Computed values

1. X1-Gd2O5Si: r²SCAN vibrational free energy at 50 K 73 meV atom⁻¹, vibrational free energy at 100 K 71 meV atom⁻¹, vibrational free energy at 200 K 61 meV atom⁻¹, vibrational free energy at 298 K 44 meV atom⁻¹, vibrational free energy at 600 K -44 meV atom⁻¹, vibrational free energy at 1000 K -213 meV atom⁻¹
2. tetragonal AcClO (P4/nmm): r²SCAN computed bandgap 4.84 eV
3. pyrite-type PdSb2: HSE06 with spin–orbit coupling carrier concentration n = p in the undoped material at 300 K 7.5e+20 cm⁻³, carrier concentration n = p in the undoped material at 600 K 8.2e+20 cm⁻³, carrier concentration n = p in the undoped material at 900 K 9.2e+20 cm⁻³
4. K2NiF4-type Ca2SiO4 (I4/mmm): r²SCAN electron Fröhlich parameter α_e 2.23, polaron binding energy E_pol (electron) 194 meV, effective mass of the electron polaron 0.98 mₑ, mean polar LO phonon energy 84 meV
5. orthorhombic Hf2NTi (Immm): r²SCAN plasma frequency 3.7 eV, root-mean-square Fermi velocity 0.43 ×10⁶ m/s, N_↑(E_F) + N_↓(E_F) 0.45 per eV per atom, Eliashberg coupling constant λ 0.32, λ_tr 0.36, energy below which phonons contribute 50% of the transport coupling constant λ_tr 16 meV
6. Sr2ScNbO6 (C2/m): r²SCAN electron Fröhlich parameter α_e 2.59, polaron binding energy E_pol (electron) 205 meV, effective mass of the electron polaron 1.4 mₑ, mean polar LO phonon energy 76 meV
7. triclinic La2Mo2O9 (P1), conduction electrons: HSE06 with spin–orbit coupling (remark: The electrons are so heavy that they may hop rather than move in bands, which the calculation assumes) largest ratio of power factor to scattering time at 300 K 2.1 ×10¹⁰ W/(m K² s), largest ratio of power factor to scattering time at 600 K 1.7 ×10¹⁰ W/(m K² s), largest ratio of power factor to scattering time at 900 K 1.9 ×10¹⁰ W/(m K² s)
8. anti-Ruddlesden-Popper Sr4P2O (I4/mmm), holes: r2SCAN with spin–orbit coupling Seebeck coefficient at 600 K and a carrier concentration of 1e+18 cm⁻³ 701 μV K⁻¹, Seebeck coefficient at 600 K and a carrier concentration of 1e+19 cm⁻³ 503 μV K⁻¹, Seebeck coefficient at 600 K and a carrier concentration of 1e+20 cm⁻³ 310 μV K⁻¹, Seebeck coefficient at 600 K and a carrier concentration of 1e+21 cm⁻³ 138 μV K⁻¹
9. orthorhombic BaCaMgPSb (Cmc21): r2SCAN and r2SCAN+rVV10 (remark: signs depend on the cell's orientation) electronic term of the EO tensor element r33 1.98 pm/V, electronic term of the EO tensor element r13 -0.11 pm/V, electronic term of the EO tensor element r42 -0.07 pm/V, electronic term of the EO tensor element r23 -0.07 pm/V, electronic term of the EO tensor element r51 -0.11 pm/V
10. triclinic Lu4O12Zr3 (P1): r²SCAN (∂E_g/∂T)_V at 300 K -0.81 meV/K, fixed-lattice el-ph contribution to ΔE_g(ZPR) -810 meV, electron-phonon renormalization of the band gap at 300 K (fixed lattice) -940 meV
11. orthorhombic ErISe (Pmmn), for T = 600 K: r2SCAN+rVV10 lattice thermal conductivity (κ_l) along [100] 1.8 W/m·K, κ_ph ∥ b 1.5 W/m·K, c-axis phonon thermal conductivity k_ph 0.28 W/m·K
12. Ruddlesden–Popper O10Ru3Sr4 (Cmce): r²SCAN phonon band center 297 cm^-1, first-moment Debye temperature 569 K, maximum phonon gap 50 cm^-1, energy of zero-point lattice vibrations 55.2 meV atom⁻¹, specific heat c_v at 298 K 0.429 J/(g K)
13. trigonal Bi2CaSr2 (P-3m1): r2SCAN+rVV10 (remark: without LO-TO splitting) ω_max(Γ) 140 cm^-1
14. tetragonal GeHg2P4Si (I-4): r²SCAN electron Fröhlich parameter α_e 0.144, polaron binding energy E_pol (electron) 3.5 meV, effective mass of the electron polaron 0.091 mₑ, hole–LO-phonon Fröhlich coupling α_h 0.242, hole-polaron binding energy E_b 6.0 meV, mean polar LO phonon energy 25 meV
15. tetragonal MnO6Ta2 (P42/mnm): r2SCAN+U phonon cutoff frequency 882 cm^-1, phonon band center 356 cm^-1, first-moment Debye temperature 683 K, maximum phonon gap 28 cm^-1, energy of zero-point lattice vibrations 66.2 meV atom⁻¹, specific heat c_v at 298 K 0.335 J/(g K)
16. tetragonal Ag2CdGeO4 (I-4), hole carriers: r2SCAN with spin–orbit coupling (remark: The undoped crystal's own electrons and holes change the coefficient by 10 μV/K or more up to 10²⁰ per cm³ at 300 K, up to 10²⁰ at 600 K and up to 10²¹ at 900 K, and the second set's often at heavier doping and lower temperature too. Those values, of which some even have their sign reversed, hang on the overlap, and on giving electrons and holes the same relaxation time. r2SCAN can close a real gap. HSE06 gives these bands a gap of 0.83 eV) Seebeck coefficient at 300 K and a carrier concentration of 1e+18 cm⁻³ -18 μV K⁻¹, Seebeck coefficient at 300 K and a carrier concentration of 1e+19 cm⁻³ -10 μV K⁻¹, Seebeck coefficient at 300 K and a carrier concentration of 1e+20 cm⁻³ 47 μV K⁻¹, Seebeck coefficient at 300 K and a carrier concentration of 1e+21 cm⁻³ 46 μV K⁻¹